## initially bare InP(110), after adsorbing 5.4 Br per nm², removal of one surface atom as InBr3(g), 1.47 nm² cell
RPBE//r2SCAN+rVV10 results
remark: not checked against measurements; a rebuilt layer, which a real surface needn't reach; an upper bound
ΔE_removal at the most favorable site found, with any ligands drawn from the surface: 1.42 eV

## cubic Ni3Si (#221), sulfur trapped by the nickel vacancy, S coordinated by 11 Ni and 1 Si, one Si displaced from its site onto the Ni sublattice, vacancy formation energy included, S from H2S with H2 as by-product, removed Ni referenced to elemental Ni
r2SCAN+rVV10 on rescaled r2SCAN geometries results
remark: not checked against measurements
heat of solution without zero-point correction: 2.26 eV
E_sol incl. r2SCAN ZPE: 2.16 eV

## trigonal W2C (#162), substitutional Os on the C site, lowest of the nonequivalent sites, elemental-reference or zero-vacancy-energy bounds for the rich limits, equilibrium with other compounds disregarded
PBEsol on r2SCAN geometries results
remark: not checked against measurements
Os impurity formation energy in the W-rich limit, referenced to bulk Os: 5.19 eV
Os impurity formation energy in the C-rich limit, referenced to bulk Os: 5.39 eV

## (10-10) slab in vacuum with 6 cation layers cleaved from bulk wurtzite GaN (space group P6_3mc), 2x1 cell, bare film, Sc-doped at 1 Ga sites, cell area 33 Å², dopants at the surface cation sites
r2SCAN+rVV10 results
remark: this method missed its lab check
E_seg, energy with the dopants at the segregated site minus that with them at the film center: -0.416 eV per Sc

## adsorbed SiH2Cl2 on Si-terminated TaSi2(10-12) carrying 15.7 pre-adsorbed F per nm², surface cell area 1.53 nm²
rev-vdW-DF2 results
remark: this method missed its lab check on clean surfaces; the surface itself rearranges; the layer rearranges into a lower form than its reference; it may split as it lands; an adsorbed state may be short-lived; the search may have missed a lower arrangement of the layer; may include a further rebuilding of the surface; it binds differently on the clean surface
adsorption energy relative to that on the clean surface (positive = destabilized): 0.54 eV

## SiO2-on-Si3N4 structure, O atom (bonded to 2 Si at 1.61 to 1.67 Å with an angle of 126°; 2.4 Å from the defect's centre; 0.8 Å into the amorphous Si3N4 from the interface) at a Si dangling bond (backed by two N and one O) with added Br (charge 0; 0.2 Å into the amorphous SiO2 from the interface) in a stack
HSE06 results
remark: one small model of the interface
q_O (IAO, ground state): -0.89 e

## clean (111) surface of copper, surface Cu atom (bonded to 9 Cu, and to N of the adsorbate; 0.1 Å above the adsorbate-free surface's top heavy atom) beside intact adsorbed SiH3(NEt2), areal coverage of 1.14 per square nanometer
RPBE ΔSCF on r2SCAN+rVV10 geometries results
remark: its lab check passed, but had no case like this
Cu 2p3/2 binding energy (referenced to the Fermi level, calibrated to one measured line): 932.61 eV
copper 2p3/2 core-electron binding energy shift (ΔCEBE) from the same level in the substrate: -0.20 eV

## amorphous In-Ga-Zn oxide (In:Ga:Zn = 4:1:1), O atom (of a hydroxyl; neighbours Ga at 1.98 Å (which has 4 O), Zn at 2.05 Å (4 O), In at 2.23 Å (6 O); H at 1.023 Å; 1.02 Å from the defect) at interstitial H (charge +1; as a hydroxyl; nearest metals Zn at 2.4 Å, Ga at 2.5 Å, In at 2.6 Å, In at 2.8 Å and In at 2.9 Å)
LAK on r2SCAN geometries results
remark: such values missed their lab check; a learned potential made the glass
C_Q (e²qQ/h) of ¹⁷O: -3.28 MHz
asymmetry parameter of the nuclear quadrupole interaction: 0.42

## a-InGaZnO (In:Ga:Zn = 5:1:3), 12 non-hydroxyl O atoms (those within 4 Å of the defect) at interstitial H (charge +1; as a hydroxyl; nearest metals In at 2.5 Å, In at 2.6 Å, Zn at 2.6 Å, In at 2.7 Å and Zn at 2.7 Å)
r²SCAN results
remark: not checked against measurements; a learned potential made the glass; without the cell's charged background, about 0.2 eV higher per unit of positive charge
mean initial-state ΔEB(O 1s) relative to the same atoms with no defect: 0.09 eV

## monoclinic B4C (#8), P interstitial
r2SCAN with HSE06 band edges results
remark: a lower state may be missing; the host's gap may be too narrow
(+/0) thermodynamic transition level above the valence band edge: 1.35 eV
donor ionization energy (+/0): 2.45 eV

## the aqueous cleavage of the Ga-P bond of GaCl2(H2O)-PH2 (a cluster model of GaP) by HCl, 3 further explicit waters, etchant at 1 mol/L, its parts already together, a path on which the metal first binds the new group
r2SCAN-D4/SMD//B3LYP-D4 results
remark: this method missed its lab check; the vibrations don't confirm a saddle; includes the metal's uptake of water; the metal may hold too few waters
ΔG of TS2 vs. separated reactants (Ga–Cl formation, 25 °C): 13.9 kJ mol⁻¹

## amorphous Ga-Zn mixed oxide with a molar Ga-to-Zn ratio of 1:5, O atom (bonded to 3 Zn; to 1 Ga and 3 Zn without the defect; 3.71 Å from the defect) at interstitial H (charge +1; as a hydroxyl; nearest metals Zn at 2.6 Å, Zn at 2.6 Å, Zn at 2.7 Å, Zn at 3.1 Å and Ga at 3.4 Å)
r²SCAN results
remark: not checked against measurements; a learned potential made the glass; includes a lasting rearrangement of the glass; without the cell's charged background, about 0.2 eV higher per unit of positive charge; with the core hole its sign may differ
initial-state contribution to the O 1s binding energy shift from the average over O atoms in the defect-free film: -0.67 eV
initial-state O 1s core-level shift (CLS) from the same atom's binding energy in the pristine structure: -0.93 eV